We ran r²SCAN on the (100) facet of TiIrAu (C2/m, #12) (17.4 Å thick) and found that its average nearest-neighbour interatomic distance is 2.643 angstrom, its slab thickness d between the centres of the outermost atoms is 16.31 angstrom and its minimum interatomic distance is 2.547 angstrom.